{"formula": "Cu2RhCl6", "sg": "R-3", "xc": "rVV10", "lowest q = 0 optical phonon frequency ν_opt (minus sign if imaginary) [1/cm]": 55.29}
{"formula": "orthorhombic C₇H₁₃Cl₂N", "sg": "P2₁2₁2₁, no. 19", "case": "at 2 gigapascals", "xc": "HISS", "theoretical smallest valence-to-conduction band gap at the same k-point [eV]": 7.353}